With PBE, we obtain for monoclinic KCrAs2S7 [C2] (+0.8% biaxial strain in the (001) plane) a magnetic moment per atom of 0.27 μB/atom. Calculations on orthorhombic BaCaRu2O6 [Imm2] (on the lattice of BaSrRu2O6) with PBE yield a magnetic moment per atom of 0.40 μB/atom.